Calculated properties

PBEsol predicts that a neutral V_Mg center in BLiMgN2 (space group I-4m2) (45-atom cell) (remark: doubtful) has a total magnetic moment per cell of 0.500 Bohr magnetons and a largest local magnetic moment (spin contribution) of 0.034 Bohr magnetons.
PBEsol gives a neutral V_Al center in AlCu2InS2Se2 (space group C2) (32-atom cell) (remark: doubtful: the moment doesn't fit the electron count, so bands are partly filled on this k-mesh) a total magnetic moment per cell of 0.517 Bohr magnetons and a largest local magnetic moment (spin contribution) of 0.035 Bohr magnetons.
r²SCAN gives a Br_Se center (site 2 of 2) in Ca5MnSe6 (space group C2/m) (1 in 18) (remark: doubtful: the moment doesn't fit the electron count, so bands are partly filled on this k-mesh) a total magnetic moment per cell of 14.2 Bohr magnetons and a largest local magnetic moment (spin contribution) of 4.580 Bohr magnetons.
LDA gives a Ge_N center (site 2 of 2) in anti-bixbyite Mg3N2 (1 in 16) a total magnetic moment per cell of 1 Bohr magnetons and a largest local magnetic moment (spin contribution) of 0.634 Bohr magnetons.